Calculated properties

Formula & Case & Theory & Remark & Result \\
\hline
a-Si3N4 with 4.3 NH2/nm² and 4.3 NH/nm² & reaction [C7H5O2]* + MoCl5 → Cl* + [C7H5O2]MoCl4 at a full inhibitor layer of benzoic acid (bound by PhCOOH + NH2* → C7H5O2* + NH3; 4.3 per nm²), 1.16 nm² of surface per supercell & HSE06-D3(BJ)//r2SCAN+rVV10 & not checked against measurements; from a constrained structure, not a true saddle; its edge-sharing tetrahedra may be unusually reactive; one patch of a glass that a learned potential made; the slab has a lower form & transition-state energy relative to the separated reactants 3.66 eV \\
pristine (100) surface of TiN & reaction [C4H10O3Si]H* + Ru(EtCp)2 → [C4H10O3Si]Ru(EtCp)* + EtCpH (Ru(EtCp)2 = bis(ethylcyclopentadienyl)ruthenium) at a full inhibitor layer of butyltrihydroxysilane (bound by Si(nBu)(OH)3 → SiC4H11O3* + ½ H2; 5.6 per nm²), 1.78 nm² of surface per supercell & r2SCAN+rVV10 & not checked against measurements; from a constrained structure, not a true saddle & transition-state energy relative to the separated reactants 8.32 eV \\
amorphous TiO2 film surface with an areal OH density of 4.1/nm² & reaction O-H* + Hf(NMe2)4 → O-Hf(NMe2)3* + HNMe2 (Hf(NMe2)4 = tetrakis(dimethylamido)hafnium) at a full inhibitor layer of acetylacetone (enol) (bound by Hacac + OH* → C5H7O2* + H2O; 2.0 per nm²), less one molecule per cell,, 1.46 nm² of surface per supercell & rev-vdW-DF2//r2SCAN+rVV10 & not checked against measurements; one patch of a glass that a learned potential made & transition-state energy relative to the separated reactants -0.91 eV; surface reaction barrier starting from the adsorbed state 0.57 eV; shift of the transition-state energy by the inhibitor, inhibited less uninhibited surface, each at its best site 0.86 eV; ΔEr for forming the adsorbed products from the non-interacting reactants -2.07 eV; overall energy change of reaction from isolated reactants to isolated products -2.17 eV \\
amorphous HfO2 film surface with an areal OH density of 6.7/nm² & reaction [C5HF6O2]* + HfCp(NMe2)3 → NMe2* + [C5HF6O2]Hf(C5H5)(NMe2)2* (HfCp(NMe2)3 = (cyclopentadienyl)tris(dimethylamido)hafnium) at a full inhibitor layer of hexafluoroacetylacetone (enol) (bound by Hhfac + OH* → C5HO2F6* + H2O; 2.5 per nm²), less one molecule per cell,, 1.19 nm² of surface per supercell & r2SCAN+rVV10 & not checked against measurements; from a constrained structure, not a true saddle; one patch of a glass that a learned potential made; the reference layer relaxed to a lower form & transition-state energy relative to the separated reactants 0.94 eV; surface reaction barrier starting from the adsorbed state 1.96 eV \\
m-ZrO2(-111) hydroxylated with 4.5 bridging OH nm⁻² & reaction Si(nPr)(OMe)3 → Si(nPr)(OMe)2* + OMe* (Si(nPr)(OMe)3 = trimethoxy(propyl)silane), 1.33 nm² of surface per supercell & HSE06-D3(BJ)//r2SCAN+rVV10 & r2SCAN+rVV10 missed its lab check on barriers & transition-state energy relative to the separated reactants -1.72 eV \\
clean (110) surface of tungsten & reaction [C4H9O3P]H* + HfCp2Me2 → [C4H9O3P]Hf(C5H5)2Me* + CH4 (HfCp2Me2 = bis(cyclopentadienyl)dimethylhafnium) at a full inhibitor layer of butylphosphonic acid (bound by BuPO3H2 → PC4H10O3* + ½ H2; 5.4 per nm²), less one molecule per cell,, 1.48 nm² of surface per supercell & rev-vdW-DF2//r2SCAN+rVV10 & not checked against measurements; the reference layer relaxed to a lower form & transition-state energy relative to the separated reactants 1.70 eV; ΔEr for forming the adsorbed products from the non-interacting reactants 1.37 eV; overall energy change of reaction from isolated reactants to isolated products 0.92 eV \\
amorphous SiO2 film surface with an areal OH density of 4.1/nm² & reaction [C2H3O2]* + Zr(NMe2)4 → NMe2* + [C2H3O2]Zr(NMe2)3 (Zr(NMe2)4 = tetrakis(dimethylamido)zirconium) at a full inhibitor layer of acetic acid (bound by AcOH + OH* → C2H3O2* + H2O; 3.4 per nm²), less one molecule per cell,, 1.45 nm² of surface per supercell & ωB97M-V//r2SCAN+rVV10 & not checked against measurements; an unconfirmed saddle; one patch of a glass that a learned potential made; the slab has a lower form & transition-state energy relative to the separated reactants -0.95 eV; surface reaction barrier starting from the adsorbed state 0.13 eV \\
amorphous SiC:H with a hydrogen content of 42 at.% (simulation cell Si40C44H60) & reaction Si-H + H2 → Si-H + H2 of one molecule with one Si-H bond, single representative bond, r = 1.48 Å, attacked Si: r(Si-H) = 1.48 Å, r(Si-C) = 1.85/1.87/1.89 Å, leaving H: bound to 1 Si & r2SCAN+rVV10 & barely checked against measurements; the glass is a bond-switching model; other bonds change too; probably about 0.2 eV too low, to judge by coupled cluster on molecules & transition-state energy relative to the gas-phase molecule and pristine glass 2.70 eV; transition-state energy above the molecule's lowest state beside the bond 2.80 eV \\
amorphous Al2O3 film surface with an areal OH density of 7.2/nm² & reaction O-H* + MoO2Cl2 → O-MoO2Cl* + HCl at a full inhibitor layer of hexafluoroacetylacetone (enol) (bound by Hhfac + OH* → C5HO2F6* + H2O; 2.7 per nm²), 1.11 nm² of surface per supercell & rev-vdW-DF2//r2SCAN+rVV10 & not checked against measurements; one patch of a glass that a learned potential made; the slab has a lower form & transition-state energy relative to the separated reactants 1.19 eV; surface reaction barrier starting from the adsorbed state 1.55 eV; ΔEr for forming the adsorbed products from the non-interacting reactants 0.50 eV; overall energy change of reaction from isolated reactants to isolated products 0.62 eV \\
borophosphosilicate glass (BPSG) with 3 B and 2 P atoms per 14 Si atoms (Si28B6P4O75 cell) & reaction Si-O + H2 → Si-H + H-O of one molecule with one Si-O bond, for one representative 1.61 Å Si–O bond, attacked Si coordinated by 4 O, leaving O by 2 Si, Si–O–Si angle 137° & r2SCAN on r2SCAN+rVV10 geometries & barely checked against measurements; the glass is a bond-switching model; probably about 0.2 eV too low, to judge by coupled cluster on molecules & transition-state energy relative to the gas-phase molecule and pristine glass 2.80 eV; transition-state energy above the molecule's lowest state beside the bond 2.69 eV \\
bare Cu(111) & reaction [C6H6N]* + Hf(MeCp)2Me(OMe) → Me* + [C6H6N]Hf(MeCp)2(OMe) (Hf(MeCp)2Me(OMe) = methoxo(methyl)bis(methylcyclopentadienyl)hafnium) at a full inhibitor layer of aniline (bound by aniline → C6H6N* + ½ H2; 5.4 per nm²), less one molecule per cell,, 1.48 nm² cell & optB88-vdW//r2SCAN+rVV10 & not checked against measurements; a higher saddle may lie on the way; a surface atom is drawn up, over an unknown barrier; an inhibitor lifts off the surface, over an unknown barrier; from a constrained structure, not a true saddle & transition-state energy relative to the separated reactants 0.68 eV; surface reaction barrier starting from the adsorbed state 1.52 eV \\
clean (0001) surface of ruthenium & reaction Hf(NMe2)4 → C8H23HfN4* + H* (by C-H scission; Hf(NMe2)4 = tetrakis(dimethylamido)hafnium) at a full inhibitor layer of benzaldehyde (bound by benzaldehyde → C7H5O* + ½ H2; 2.5 per nm²), less one molecule per cell,, 1.57 nm² of surface per supercell & rev-vdW-DF2//r2SCAN+rVV10 & not checked against measurements & transition-state energy relative to the separated reactants 0.00 eV; surface reaction barrier starting from the adsorbed state 0.69 eV; shift of the transition-state energy by the inhibitor, inhibited less uninhibited surface, each at its best site 2.84 eV; ΔEr for forming the adsorbed products from the non-interacting reactants -0.53 eV \\
amorphous SiO2 with one OH group to six Si (modelled as Si36O75H6) & reaction Si-O + HF → Si-F + H-O of one molecule with one Si-O bond, mean over 3 typical bonds & r2SCAN+rVV10 & barely checked against measurements; the glass is a bond-switching model; probably about 0.2 eV too low, to judge by coupled cluster on molecules; at some sites the attacked bond doesn't fully break & transition-state energy relative to the gas-phase molecule and pristine glass 0.89 eV; transition-state energy above the molecule's lowest state beside the bond 1.12 eV \\
amorphous MoO3 with 4.1 OH per nm² (a model of molybdenum's native oxide) & reaction Hacac → acac* + H* (by O-H scission; Hacac = acetylacetone (enol)), 1.46 nm² cell & r2SCAN+rVV10 & this method missed its lab check on barriers; one patch of a glass that a learned potential made & transition-state energy relative to the separated reactants -0.54 eV \\
organosilicate glass (SiCOH) with CH2 as a quarter of its bridges (modelled as Si32C16O48H32) & reaction Si-C + H2 → Si-H + H-C of one molecule with one Si-C bond, lowest found in a search over such bonds & rev-vdW-DF2 on r2SCAN+rVV10 geometries & barely checked against measurements; the glass is a bond-switching model; probably about 0.2 eV too low, to judge by coupled cluster on molecules & transition-state energy relative to the gas-phase molecule and pristine glass 2.60 eV \\
hydrogenated amorphous silicon carbonitride (SiCN:H) with 39% H (modelled as Si36N22C28H54) & reaction Si-CH3 + HF → Si-F + CH4 of one molecule with one Si-CH3 bond, mean over 3 typical bonds & r2SCAN+rVV10 & barely checked against measurements; the glass is a bond-switching model; probably about 0.2 eV too low, to judge by coupled cluster on molecules & transition-state energy relative to the gas-phase molecule and pristine glass 1.41 eV; transition-state energy above the molecule's lowest state beside the bond 1.69 eV \\